Calculated properties

Formula  Symmetry  Case  Functional  Remark  Result
CsNa2CuS2  I4mm  neutral Cu-site vacancy, pure-element reservoirs, 30-atom supercell  AM05  doubtful: it includes the strain energy of another functional's geometry  ΔEf 0.85 eV
Pt3NiAl5  P3m1  Pb replacing Al (site 4 of 5), 1 out of 20  DFT-HSE06  -  electronic DOS in a window of about ±0.4 eV centered on the Fermi energy 0.378 states/eV per atom
BeCd4Te5  Cm  -  DFT (LDA)  -  computed width of the largest electronic gap close to EF 0.755 eV; computed energy gap between occupied and unoccupied states 0.755 eV
Ga7Te10  R32  -  r2SCAN+D3(BJ)  -  computed width of the largest electronic gap close to EF 1.174 eV; computed energy gap between occupied and unoccupied states 1.174 eV
ScCr2Ga4(101) slab  I4/mmm  film 7.8 angstroms in thickness  DFT-r2SCAN  doubtful: the cells may be in different spin or electronic states, so their differences needn't come from the stated change  maximum local spin moment 3.233 μB
LaFe2PN(100) slab  Cmcm  film 3.7 angstroms in thickness  DFT-r2SCAN  -  work function Φ 3.30 eV
YScCu  -  (110) slab, film thickness ~12 Å, plane indexed on the ordered lattice  DFT-PBEsol  -  unit cell dimension a 4.684 Å; lattice parameter b 11.75 Å; average nearest-neighbor distance 2.715 Å; distance between the outermost atomic planes 9.419 Å
Ti3Sn  Pm-3m  As replacing Ti, 1 out of 24  DFT-PBEsol  -  electronic DOS in a window of about ±0.4 eV centered on the Fermi energy 1.321 states/eV per atom
Sc5Sb4S(100) slab  I4/mmm  film 6.0 angstroms in thickness  HSEsol  -  electronic DOS in a window of about ±0.2 eV centered on the Fermi energy 0.447 states/eV per atom
Hf2CSe  R3m  (11-20) surface, 10.1 Å film  HSE03  doubtful: it includes the strain energy of another functional's geometry  surface formation energy 2.18 J/m2
CaPd4Sn2  I4/mcm  (101) surface, 11.6 Å film  DFT-HSE06  -  computed bandgap energy 0.00 eV
tantalum dioxide  I41/a  -  vdW-DF-cx  doubtful: it includes the strain energy of another functional's geometry  E_form -2.81 eV atom⁻¹
LiLuC2O6  R-3  In substituting for Lu, 1 in 4  DFT-r2SCAN  doubtful  length of lattice vector c 15.54 Å
Sc2GeO5  C2/c  neutral O-site vacancy (site 7 of 8), periodic cell with 48 atoms  OFR2  -  computed width of the largest electronic gap close to EF 2.895 eV; computed energy gap between occupied and unoccupied states 1.395 eV
MgCdS2(100) slab  Pna21  film 10.6 angstroms in thickness  DFT (LDA)  -  ionization potential 6.41 eV
BaPd4Ge4(001) slab  I4/m  film 9.5 angstroms in thickness  SCAN+rVV10  -  electronic DOS in a window of about ±0.2 eV centered on the Fermi energy 0.570 states/eV per atom
Mn2CoSb(110) slab  F-43m  film 4.2 angstroms in thickness  vdW-DF-cx  -  electronic DOS in a window of about ±0.2 eV centered on the Fermi energy 0.887 states/eV per atom; near-EF spin polarization -13.76 %; maximum local spin moment 3.634 μB
titanium orthosilicate  P-421m  -  HSE12  -  computed minimum direct band gap 3.944 eV
Zr3TiO8  Cm  -  optB88-vdW  doubtful: it includes the strain energy of another functional's geometry  TiO2–ZrO2 mixing energy (C2/m endmembers as reference) 10.35 meV/atom
CeOBiS2(101) slab  P4/nmm  film 7.8 angstroms in thickness  MACE-MPA-0 (machine-learned potential)  -  surface formation energy 0.59 J/m2
Sr2RuRhGe2  P-4m2  neutral Ru vacancy, 24-atom cell  MS-PBEl  -  electronic DOS in a window of about ±0.4 eV centered on the Fermi energy 0.556 states/eV per atom
Hf2ZrN2  R3m  -  PET-OMat-S (machine-learned potential)  -  E_form -1.44 eV atom⁻¹
LaYSi2O7  C2  -  DFT-HSE06  -  computed bandgap energy 6.37 eV
La2GeI2  R-3m  P substituting for Ge, 1 in 7  HSE06+D3(BJ)  -  maximum local spin moment 0.039 μB
Ti3WRu2  P4/mmm  -  PET-OMAD-S (machine-learned potential)  -  elastic constant C44 66.33 GPa; VRH Poisson's ratio 0.328; polycrystalline longitudinal sound velocity 5.470 km s⁻¹; aggregate shear-wave velocity VS 2.766 km s⁻¹; Debye temperature from elastic wave velocities 378.0 K
YbCuPbSe3  Cmcm  neutral interstitial H atom, pure-element reservoirs, 36-atom supercell  DFT-r2SCAN  doubtful  ΔEf 0.35 eV
SrCaPd4Sn2  P-6m2  Sb replacing Sn, 1 out of 8  DFT-PBEsol  doubtful: the cell isn't fully relaxed  electronic DOS in a window of about ±0.4 eV centered on the Fermi energy 0.486 states/eV per atom
Pb2HgS3  C2/m  (100) surface, 18.0 Å film  DFT (LDA)  -  ionization potential 4.71 eV
Ti5RhPd4  P4/mmm  Hf replacing Ti (site 3 of 3), 1 out of 20  DFT-PBEsol  -  ΔE_sub 0.09 eV
Hf3SnS4Se4  P3m1  -  DD-r2SCANH  -  computed width of the largest electronic gap close to EF 1.432 eV; computed energy gap between occupied and unoccupied states 1.432 eV
β-NiB4O7  -  Al replacing B (site 2 of 2), 1 out of 16  DFT-r2SCAN  -  net magnetic moment of the simulation cell (spin only) 8 μB; maximum local spin moment 1.708 μB
Mo2Se3Te  -  neutral Te-site vacancy in a sheet, periodic cell with 36 atoms  HSE12s  doubtful  conduction band minimum below the vacuum level 4.43 eV